DFT results

compound & space group & case & functional & remark & hole effective mass (harmonic mean over directions) [m0] \\
\hline
ScAlIn2O6 & R3 & +2.4% biaxial strain in the (10-10) plane, other dimensions held & GGA-PBEsol & doubtful & 2.180 \\
Cu$_2$PbO$_2$ & C2/c & under biaxial strain of -2.25% in the (010) plane, other dimensions fixed & DFT-LDA & doubtful: the gap is so narrow that the bands may be inverted & 1.232 \\
MgZn$_2$S$_3$ & Pmn2$_1$ & - & DFT-LDA & - & 0.469 \\
Sn$_3$PO$_4$F$_3$ & R3 & - & GGA-PBE & doubtful & 3.654 \\